At the LAK on r²SCAN geometries level, a Zn atom (bonded to 4 O; 3.47 Å from the defect) at interstitial H (charge +1; as a hydroxyl; nearest metals Ga at 2.4 Å, Ga at 2.5 Å, Zn at 2.5 Å, Ga at 2.6 Å and Ga at 3.4 Å) in amorphous oxide of Ga and Zn in the atomic ratio 2:1 (remark: such values missed their lab check; a learned potential made the glass; includes a lasting rearrangement of the glass; the sign means little, as η is near 1) shows a ⁶⁷Zn quadrupolar coupling constant C_Q of -25.9 MHz.